Calculated properties

formula	theory	remark	volumetric mass density of the gate dielectric [g/cm3]	ε_inf (insulator)
a-AlYO₃ on a 4H-SiC substrate	r2SCAN	a learned potential made the glass	4.06	3.22
a-Al₂Si₂O₇ on a 4H-SiC substrate	r2SCAN	a learned potential made the glass	2.38	2.26
a-Be₂Y₂O₅ on a 4H-SiC substrate	r2SCAN	a learned potential made the glass	4.35	3.49